Calculated properties

Within vdW-DF-cx, orthorhombic ZrNbTi2Si4 [No. 47] (at 2.5 GPa) is found to have a density of states within about 0.2 eV of the Fermi level of 0.559 states/eV per atom. WGeSi [I4mm] was studied in revPBE, where its density of states within about 0.2 eV of the Fermi level equals 0.168 states/eV per atom and its mean Fermi velocity equals 4.857 10⁵ m/s. orthorhombic LuNbSi2 [No. 26] was studied in revPBE, where its density of states within about 0.2 eV of the Fermi level equals 0.264 states/eV per atom. Within DFT-r2SCAN, Nb [Fm-3m] is found to have a density of states within about 0.2 eV of the Fermi level of 1.346 states/eV per atom and a mean Fermi velocity of 5.374 10⁵ m/s. Within DFT-r2SCAN, rhombohedral Zr2Rh4AlSb [No. 166] (+1% biaxial strain in the (0001) plane) is found to have a density of states within about 0.2 eV of the Fermi level of 0.410 states/eV per atom, an energy relative to the unstrained cell of 2.724 meV/atom and a mean in-plane stress, positive in tension of 2.578 GPa. Within DFT-PBE, hexagonal HfWN2 [No. 187] is found to have a density of states within about 0.2 eV of the Fermi level of 0.177 states/eV per atom and a mean Fermi velocity of 2.659 10⁵ m/s. Within DFT-r2SCAN, AuInTeSe [R3m] (on the lattice of AuBiTeSe) is found to have a density of states within about 0.2 eV of the Fermi level of 0.531 states/eV per atom and a mean Fermi velocity of 5.103 10⁵ m/s. hexagonal AgBSi [No. 194] was studied in RPBE, where its density of states within about 0.2 eV of the Fermi level equals 0.145 states/eV per atom.